DFT results

We ran DFT-PBEsol on Hf3ZrO2 in Imma and found that its N(E) within ~0.4 eV of EF is 0.486 states/eV per atom and its maximum zone-centre phonon frequency ω_max of the modelled cell is 523.1 1/cm.

We ran DFT-r2SCAN on AsC4PSb2Sc8 in Imm2 and found that its N(E) within ~0.4 eV of EF is 0.232 states/eV per atom.

When the neutral B vacancy (V_B) (site 2 of 2) in B2Ga3P5 in R3m (30-atom supercell, elemental reference states) is calculated with WC (remark: doubtful: it includes the strain energy of another functional's geometry), the formation enthalpy is 1.26 eV.

We ran DFT-PBEsol on Au3Mg8Rh in C2/m and found that its heat of formation is -0.41 eV/atom.

When the CClGd2(11-20) surface in R-3m (t_film = 7.3 Å) is calculated with DFT-HSE06, the calculated band-gap energy is 0.00 eV.

We ran r2SCAN+D3(BJ) on a two-dimensional crystal of 3R-S2W in R3m (2-layer) and found that its calculated minimum direct band gap is 1.909 eV. When bulk S2W (3R, R3m) is measured, the smallest direct gap is 2.06 eV (77 K, A exciton transition energy, exciton binding not added).

We ran r2SCAN+SOC on a neutral interstitial B atom (B_i) in Au4BiIn10 in P-1 (cell size N_atoms = 30) and found that its N(E) within ~0.4 eV of EF is 0.345 states/eV per atom.

We ran r2SCAN+rVV10 on the Cu2LiP2Y(10-10) surface in P-3m1 (t_film = 10.2 Å) and found that its N(E) within ~0.2 eV of EF is 0.108 states/eV per atom.

When CeZnPO in R-3m is calculated with DFT-r2SCAN, the N(E) within ~0.4 eV of EF is 0.434 states/eV per atom, the spin polarization near the Fermi level is 88.00 % and the maximum atom-resolved spin moment is 0.929 Bohr magnetons.

When the AlGa2(001) surface in P4/mmm (t_film = 18.4 Å) is calculated with DFT (LDA), the surface energy per unit area is 0.64 J m-2.

When the PSnSr4(101) surface in P4/mmm (t_film = 8.7 Å) is calculated with DFT-HSE06 (remark: doubtful: it includes the strain energy of another functional's geometry), the surface energy per unit area is 0.41 J m-2.

We ran DFT-PBEsol on the Ag5In2Sn2(010) surface in P-1 (t_film = 10.2 Å) and found that its mean NN distance is 2.848 Å, its distance between the top and bottom atomic planes of the slab is 8.153 Å and its shortest interatomic distance is 2.784 Å.

We ran optB88-vdW on a Ta atom occupying a Hf lattice site (Ta_Hf) (site 2 of 2) in Hf2N4VZr in R3m (on 1 of 8 sublattice sites) (remark: doubtful: the cells may differ in a second way, such as a distortion that only some of them made, so their differences needn't come from the stated change) and found that its N(E) within ~0.4 eV of EF is 0.373 states/eV per atom.

When the AsAuSn(100) surface in C2 (t_film = 13.3 Å) is calculated with DFT-r2SCAN, the surface energy per unit area is 0.50 J m-2.

We ran DFT-r2SCAN on a neutral Al interstitial in Ir2Al3 in P-3m1 (45-atom cell) and found that its maximum host-atom displacement is 0.283 Å.

When the GaYZr2(110) surface in Cmcm (t_film = 12.5 Å) is calculated with HSE12s, the work function is 3.05 eV.